Task: estimate the LDA result for Fe replacing Al in γ-TiAl (with 25% iron).
Answer: density of states within about 0.4 eV of the Fermi level 1.107 states/eV per atom, spin polarisation near the Fermi level -2.33 %, net spin moment of the cell 0.986 μB and largest spin moment on one atom 1.235 μB

Q: What does HSE12+SOC give for Hf2Zr2Nb3N7 [C2/m]?
A: The density of states within about 0.4 eV of the Fermi level is 0.275 states/eV per atom.

Task: estimate the r²SCAN result for Hf substituting for Co in L12 TaCo3 [Pm-3m] (1 in 24).
Answer: density of states within about 0.4 eV of the Fermi level 0.795 states/eV per atom

Task: estimate the GGA-PBEsol result for CaYC4 [P4/nmm, no. 129].
Answer: density of states within about 0.4 eV of the Fermi level 0.186 states/eV per atom

Q: What does SG4 give for BaCo2Ga9 [P6/mmm, no. 191]?
A: The density of states within about 0.4 eV of the Fermi level is 0.230 states/eV per atom.

Q: What does HSE06 give for Nb substituting for Hf in HfZrN2 [P-6m2] (1 in 9)?
A: The density of states within about 0.4 eV of the Fermi level is 0.213 states/eV per atom.

Q: What does r²SCAN give for Y2Pt3AuAl4 [P-4m2]?
A: The density of states within about 0.4 eV of the Fermi level is 0.550 states/eV per atom.

Task: estimate the GGA-PBEsol result for Al substituting for Ga in FeCo5Ga2 [I4/mmm] (1 in 8).
Answer: density of states within about 0.4 eV of the Fermi level 0.858 states/eV per atom, spin polarisation near the Fermi level -52.26 %, net spin moment of the cell 36.16 μB and largest spin moment on one atom 2.744 μB

Q: What does r2SCAN+rVV10 give for LaYSc6 [P-6m2, no. 187]?
A: The density of states within about 0.4 eV of the Fermi level is 1.591 states/eV per atom.

Q: What does LDA give for MgLa7 [Fm-3m, no. 225]?
A: The density of states within about 0.4 eV of the Fermi level is 1.225 states/eV per atom.

Q: What does GGA-PBEsol give for MoPd2Si3 [Pmc2_1, no. 26]?
A: The density of states within about 0.4 eV of the Fermi level is 0.271 states/eV per atom, the shear modulus (Hill average) is 93.44 GPa, the Young's modulus (Hill average) is 241.7 GPa, the Poisson's ratio (Hill average) is 0.293, the longitudinal speed of sound in a polycrystal is 6.496 km/s and the transverse speed of sound in a polycrystal is 3.512 km/s.

Task: estimate the LDA result for Mg5Sc6Al [Cmmm].
Answer: density of states within about 0.4 eV of the Fermi level 1.025 states/eV per atom

Task: estimate the optB88-vdW result for Sr2Pd4Ge3Si [P-4m2, no. 115].
Answer: density of states within about 0.4 eV of the Fermi level 0.505 states/eV per atom

Task: estimate the HSE03 result for a neutral vacancy on the C sublattice (site 2 of 3) in Zr2Ti3C5 [R-3m, no. 166] (40-site supercell).
Answer: density of states within about 0.4 eV of the Fermi level 0.153 states/eV per atom

Task: estimate the GGA-PBEsol result for La6Al7 [R-3m, no. 166].
Answer: density of states within about 0.4 eV of the Fermi level 0.727 states/eV per atom, shear modulus (Hill average) 33.57 GPa, Young's modulus (Hill average) 84.61 GPa, elastic constant C11 109.4 GPa, elastic constant C12 37.00 GPa and elastic constant C13 29.78 GPa

Task: estimate the GGA-PBEsol result for Pb replacing Ag (next to 4 Ag, 5 Co and 3 Cu) in Co2Ag2Cu3 [Cm, no. 8] (on 1 of 10 sublattice sites).
Answer: density of states within about 0.4 eV of the Fermi level 0.724 states/eV per atom, spin polarisation near the Fermi level -55.28 %, net spin moment of the cell 15.13 μB and largest spin moment on one atom 1.642 μB